With r²SCAN+SOC, we obtain for RhInCu2 in Pmm2 a volume of 14.4 Å³/atom.
With PBEsol, we obtain for CaSnNb2O8 in I-4m2 a volume of 13.6 Å³/atom.
With LDA, we obtain for Hf3S8Zr in R-3m, no. 166 (on the lattice of Hf3VS8) a calculated band gap of 0.35 eV.
With SevenNet-l3i5+D3(BJ) (machine-learned potential), we obtain for Mg3O12Si2Ti2Zn in P1, no. 1 a shear modulus (Hill average) of 52.89 GPa, a Young's modulus (Hill average) of 134.8 GPa, a Poisson's ratio (Hill average) of 0.275, a longitudinal speed of sound in a polycrystal of 6.823 km/s, a transverse speed of sound in a polycrystal of 3.804 km/s and an elastic Debye temperature of 567.8 K.
With WC, we obtain for CoIn8La2 in P4/mmm, no. 123 a density of states within about 0.4 eV of the Fermi level of 0.502 states/eV per atom.
Calculations on tetragonal IrTi (-1.6% uniaxial strain along [001]) with PBEsol (remark: doubtful) yield an energy relative to the unstrained cell of 3.512 meV/atom.
With LDA, we obtain for gallium antimonide-I (-2.4% biaxial strain in the (001) plane) a volume of 27.4 Å³/atom.
Calculations on CIF3 (trifluoromethyl iodide) in Cmc21, no. 36 (-1.5% biaxial strain in the (010) plane) with PBEsol+D3 yield a volume of 18.1 Å³/atom.
Calculations on Cu4GeHfO8 in C2/m, no. 12 with PBEsol yield a net moment of 0.27 μB/atom.
Calculations on Na3Ba3Sb2Bi in P-62m with r2SCAN yield an elastic constant C13 of 17.26 GPa, an elastic constant C33 of 58.75 GPa, an elastic constant C44 of 23.57 GPa, a Poisson's ratio (Hill average) of 0.213, a longitudinal speed of sound in a polycrystal of 3.357 km/s and a transverse speed of sound in a polycrystal of 2.027 km/s.
Calculations on F6NiSn2 in Cmce, no. 64 with r2SCAN yield a largest spin moment on one atom of 1.760 μB.
With PBEsol, we obtain for Hf2O8TiZr in Pm, no. 6 (+3% uniaxial strain along [001], other dimensions held) a hole mass (harmonic mean over directions) of 2.902 m_e, an energy relative to the unstrained cell of 7.083 meV/atom and a uniaxial stress, positive in tension of 4.103 GPa.